At the DFT-PBE level, the (001) surface of NbCrP (Pnma) (3.7 Å film) shows a DOS within ~0.2 eV of E_F of 0.960 states/eV per atom and a maximum local spin moment of 0.364 μ_B.

According to DFT-PBE, the (100) surface plane of WMoC (I-4m2, no. 119) (6.5 Å film) has a DOS within ~0.2 eV of E_F of 0.610 states/eV per atom.

At the DFT-r2SCAN level, a (10-10)-oriented film of WN (about 8 Å thick, with Ta for the outermost W) shows a DOS within ~0.2 eV of E_F of 0.603 states/eV per atom.

At the DFT-PBE level, PtSn4 (Ccce) shows a DOS within ~0.2 eV of E_F of 0.339 states/eV per atom.